First-principles data

When a cadmium-for-indium substitution (site 1 of 2) in InBP2 (No. 156) (1-in-8 replacement) is calculated with r2SCAN meta-GGA, the DOS within ~0.4 eV of EF is 0.124 states/eV per atom. We ran DFT (PBEsol) on Ti6MoCo5 (No. 65) and found that its DOS within ~0.4 eV of EF is 0.933 states/eV per atom, its G_VRH is 69.64 GPa, its polycrystalline Young's modulus (Hill) is 186.7 GPa, its ν_VRH is 0.341, its polycrystalline longitudinal sound velocity is 6.326 km s⁻¹ and its transverse elastic wave velocity in the polycrystal is 3.110 km s⁻¹. We ran r2SCAN meta-GGA on a cadmium-for-manganese substitution in Heusler MnCo2Si (25% Cd-doped) and found that its DOS within ~0.4 eV of EF is 0.465 states/eV per atom, its spin polarisation in the vicinity of the Fermi level is 27.38 %, its total magnetic moment per cell is 15.11 μB and its largest local spin magnetic moment μ_spin is 3.050 μB. We ran r2SCAN+SOC on La2CuZnSi2 (No. 187) and found that its DOS within ~0.4 eV of EF is 0.608 states/eV per atom. When Ni4AuS8 (F-43m) is calculated with DFT (PBEsol), the DOS within ~0.4 eV of EF is 0.547 states/eV per atom. We ran HSE06 hybrid DFT on CaLa4Te5 (No. 87) and found that its DOS within ~0.4 eV of EF is 0.462 states/eV per atom. We ran rVV10 on TiSnPt2Se8 (No. 8) and found that its DOS within ~0.4 eV of EF is 0.231 states/eV per atom. We ran HSE06 hybrid DFT on Sc2Fe3Si (P63/mmc) and found that its DOS within ~0.4 eV of EF is 0.384 states/eV per atom, its spin polarisation in the vicinity of the Fermi level is -35.31 % and its largest local spin magnetic moment μ_spin is 3.012 μB. When a neutral Ba vacancy in BaIr2B2 (I4/mmm) (25-atom cell) is calculated with TM, the DOS within ~0.4 eV of EF is 0.306 states/eV per atom. We ran HSE06 hybrid DFT on CoNi2Al4 (No. 166) and found that its DOS within ~0.4 eV of EF is 0.170 states/eV per atom. When a silicon-for-tin substitution in NiAs-type SnCu (No. 194) (1-in-16 replacement) is calculated with DFT-LDA, the DOS within ~0.4 eV of EF is 0.345 states/eV per atom. When ZrCuAl (P-6m2) is calculated with DFT (PBEsol), the DOS within ~0.4 eV of EF is 0.632 states/eV per atom. We ran DFT (PBEsol) on TiTaSe4 (C2/m) and found that its DOS within ~0.4 eV of EF is 0.414 states/eV per atom. When an iridium-for-cobalt substitution (next to 12 Co) in Co7Al (No. 225) (1-in-28 replacement) is calculated with DFT-LDA, the DOS within ~0.4 eV of EF is 1.546 states/eV per atom, the spin polarisation in the vicinity of the Fermi level is -39.29 %, the total magnetic moment per cell is 34.75 μB and the largest local spin magnetic moment μ_spin is 1.472 μB. We ran r2SCAN meta-GGA on Ca5ZnPb3 (No. 193) and found that its DOS within ~0.4 eV of EF is 0.547 states/eV per atom. When a neutral germanium monovacancy (site 2 of 4) in SnSi5C2Ge4 (No. 156) (periodic cell with 36 atoms) is calculated with BLYP, the DOS within ~0.4 eV of EF is 0.172 states/eV per atom. We ran MS-B86bl on a neutral palladium antisite on the gallium site (4-fold site) in Sr2Pd4Ga3Al (No. 115) (periodic cell with 40 atoms) and found that its DOS within ~0.4 eV of EF is 0.497 states/eV per atom. We ran r2SCAN meta-GGA on a neutral oxygen monovacancy (next to 1 Mn, 3 Na and 2 Sn) in Na2MnSnO4 (No. 10) (periodic cell with 32 atoms) and found that its DOS within ~0.4 eV of EF is 0.091 states/eV per atom, its spin polarisation in the vicinity of the Fermi level is 29.03 %, its total magnetic moment per cell is 18.1 μB and its largest local spin magnetic moment μ_spin is 4.314 μB. We ran DFT-LDA on Pt substituting for Ru in RuSn2 (I4/mcm) (1 in 8) and found that its DOS within ~0.4 eV of EF is 0.597 states/eV per atom. When a neutral molybdenum monovacancy in Hf2Mo3Si (No. 194) (periodic cell with 36 atoms) is calculated with OFR2, the DOS within ~0.4 eV of EF is 0.761 states/eV per atom. When a lutetium-for-yttrium substitution in Y2CuO4 (No. 64) (1-in-8 replacement) is calculated with DFT (PBEsol), the DOS within ~0.4 eV of EF is 0.152 states/eV per atom. When a neutral Zr vacancy (site 2 of 2) in Zr4SnC2Sb (P-6m2) (32-atom cell) is calculated with DFT (PBEsol), the DOS within ~0.4 eV of EF is 0.417 states/eV per atom. When the (10-10) surface of Mg2NiSi (P63/mmc) (10.6 Å film) is calculated with v2-sregTM, the DOS within ~0.4 eV of EF is 0.364 states/eV per atom. When Ga3Al3N5As (No. 156) is calculated with r2SCAN meta-GGA, the DOS within ~0.4 eV of EF is 0.114 states/eV per atom. We ran vdW-DF on CuSnS3 (No. 11) and found that its DOS within ~0.4 eV of EF is 0.335 states/eV per atom. When Zn substituting for Al in AuAl (Pnma) (12.5% Zn) is calculated with N12, the DOS within ~0.4 eV of EF is 0.238 states/eV per atom. We ran HSE06 hybrid DFT on Sc substituting for Hf in Be2Hf (P6/mmm) (1 in 12) and found that its DOS within ~0.4 eV of EF is 0.421 states/eV per atom. When BaPtAl2 (No. 63) is calculated with DFT (PBEsol), the DOS within ~0.4 eV of EF is 0.547 states/eV per atom. We ran OFR2 on a hafnium-for-calcium substitution in CaLaIr (No. 62) (1-in-8 replacement) and found that its DOS within ~0.4 eV of EF is 0.683 states/eV per atom. We ran HISS on an iron-for-cobalt substitution (next to 6 Co, 5 Ni and 1 Pd) in Co3PdNi4 (No. 6) (1-in-12 replacement) (remark: doubtful: the cells may be in different spin or electronic states, so their differences needn't come from the stated change) and found that its DOS within ~0.4 eV of EF is 0.210 states/eV per atom, its spin polarisation in the vicinity of the Fermi level is -3.18 %, its total magnetic moment per cell is 38.43 μB and its largest local spin magnetic moment μ_spin is 3.350 μB. We ran r2SCAN+rVV10+SOC on a tin-for-aluminum substitution in GaAlNP (No. 115) (1-in-8 replacement) and found that its DOS within ~0.4 eV of EF is 0.064 states/eV per atom. We ran HISS on CePtIn (P-62m) (remark: doubtful: the average over energy may be far from the value at the Fermi level itself, and can even change the other way) and found that its DOS within ~0.4 eV of EF is 0.735 states/eV per atom.